DFT results

formula	system	method	remark	ε_⊥^S (static, E ⊥ c)	low-frequency dielectric constant for E ∥ c, clamped cell
wurtzite AlN with Y on 33.3% of the cation sites	(0001) film at -3% biaxial strain, one quasi-random Al32Y16N48 cell	GGA-PBEsol	not checked against measurements	11.05	12.87
wurtzite AlN co-doped with Li (12.5% of cation sites) and Hf (25% of cation sites)	stress-free, one quasi-random Al30Hf12Li6N48 cell	GGA-PBEsol	-	9.88	18.11
w-GaN:In with In at 33.3% of cation sites	stress-free, one quasi-random Ga32In16N48 cell	DFT-LDA	not checked against measurements	11.00	12.14
wurtzite GaN with Mg on 6.25% of the cation sites and W on 2.08% of the cation sites	stress-free, one quasi-random Ga44Mg3WN48 cell	GGA-PBEsol	not checked against measurements	10.57	12.01
wurtzite AlN co-doped with Ca (16.7% of cation sites) and Hf (16.7% of cation sites)	(0001) film at +2% biaxial strain, one quasi-random Al32Ca8Hf8N48 cell	r²SCAN	not checked against measurements	10.05	13.28
Be/O co-substituted wurtzite GaN (2.08% of cation sites Be, 2.08% of anion sites O)	stress-free, one quasi-random Ga47BeN47O cell	r²SCAN+rVV10	not checked against measurements	9.70	10.55
wurtzite AlN co-doped with Sr (25% of cation sites) and Zr (25% of cation sites)	stress-free, one quasi-random Al24Sr12Zr12N48 cell	HSE	-	12.43	15.85
wurtzite AlN with Sr on 12.5% of the cation sites and Ti on 12.5% of the cation sites	stress-free, one quasi-random Al36Sr6Ti6N48 cell	DFT-LDA	-	10.81	12.56
wurtzite AlN with B on 12.5% of the cation sites and La on 12.5% of the cation sites	stress-free, one quasi-random Al36B6La6N48 cell	r²SCAN	-	12.64	13.81
w-GaN:Sc with Sc at 16.7% of cation sites	(0001) film at -1% biaxial strain, one quasi-random Ga40Sc8N48 cell	DFT-LDA	not checked against measurements	10.15	11.61
w-ZnO:Be with Be at 25% of cation sites	stress-free, one quasi-random Zn36Be12O48 cell	HSE	not checked against measurements	8.43	10.55
wurtzite-type AlN with scandium on 33.3% of the cation sites, segregated to every second (0001) plane	stress-free, Al32Sc16N48 cell	GGA-PBEsol	-	10.16	12.36
w-GaN:Sc with Sc at 25% of cation sites	(0001) film at -3% biaxial strain, one quasi-random Ga36Sc12N48 cell	r²SCAN+rVV10	not checked against measurements	9.91	11.34
wurtzite Zn0.67Mg0.33O with Y on 12.5% of the cation sites and compensating vacancies on 6.25% of the cation sites	stress-free, one quasi-random Zn23Mg16Y6O48 cell	r²SCAN+rVV10	not checked against measurements	8.78	11.50
w-AlN with 25% of the cation sites occupied by Mg and 25% by Zr (dopants in fully substituted c-axis columns)	stress-free, Al24Mg12Zr12N48 cell	r²SCAN+rVV10	-	9.73	16.89
wurtzite GaN co-doped with Mg (25% of cation sites) and Nb (12.5% of cation sites)	stress-free, one quasi-random Ga30Mg12Nb6N48 cell	GGA-PBEsol	not checked against measurements	11.56	13.76
wurtzite AlN co-doped with Sr (8.33% of cation sites) and Ti (8.33% of cation sites)	stress-free, one quasi-random Al40Sr4Ti4N48 cell	r²SCAN+rVV10	-	9.39	12.02
wurtzite AlN co-doped with Be (8.33% of cation sites) and Zr (8.33% of cation sites)	stress-free, one quasi-random Al40Be4Zr4N48 cell	GGA-PBEsol	-	9.53	13.65
wurtzite AlN co-doped with Li (16.7% of cation sites) and Ta (16.7% of cation sites)	stress-free, one quasi-random Al32Li8Ta8N48 cell	r²SCAN	-	10.31	22.15
wurtzite GaN co-doped with Mg (8.33% of cation sites) and Hf (8.33% of cation sites)	(0001) film at -2% biaxial strain, one quasi-random Ga40Mg4Hf4N48 cell	GGA-PBEsol	not checked against measurements	10.03	11.96
w-GaN:Nd with Nd at 25% of cation sites	stress-free, one quasi-random Ga36Nd12N48 cell	r²SCAN+rVV10	not checked against measurements	12.65	14.82
wurtzite GaN co-doped with Ca (4.17% of cation sites) and Nb (2.08% of cation sites)	stress-free, one quasi-random Ga45Ca2NbN48 cell	r²SCAN	not checked against measurements	10.11	11.33
wurtzite AlN with an Y cation site fraction of 25% and every dopant column along c fully occupied	stress-free, Al36Y12N48 cell	DFT-LDA	-	10.46	12.34
wurtzite AlN co-doped with Ca (16.7% of cation sites) and Si (16.7% of cation sites)	(0001) film at -2% biaxial strain, one quasi-random Al32Ca8Si8N48 cell	r²SCAN	not checked against measurements	8.76	11.78